Simulation summary

Within LAK on r2SCAN geometries, an In atom (neighbours O at 2.08, 2.10, 2.13, 2.23 and 2.27 Å; nearest metal Ga at 3.04 Å; 2.17 Å from the defect) at an O vacancy (charge +1; the missing O was bonded to 3 In and 1 Zn; nearest metals Zn at 1.8 Å, In at 2.2 Å, In at 2.4 Å, In at 2.5 Å and Zn at 3.0 Å) in amorphous InGaZnO4 (remark: a learned potential made the glass; this form is never the stable one in HSE06) is found to have a spin-up minus spin-down s-electron count in the atomic PAW sphere of 0.020 electrons, an atomic p spin population (PAW sphere) of 0.031 electrons and a spin-up minus spin-down d occupation in the atom's PAW sphere of 0.014 electrons.